Simulation summary

reactant complex of the gas-phase protolysis Cu(dmap)2 + HCOOH → Cu(HCOO)(dmap) + Hdmap, doublet; Hdmap: 1-dimethylamino-2-propanol, dmap: 1-dimethylamino-2-propoxide by ωB97M-V//ωB97X-D3(BJ) (remark: not checked against measurements) -> enthalpy at 298 K with respect to the infinitely separated reactants -68.8 kJ mol⁻¹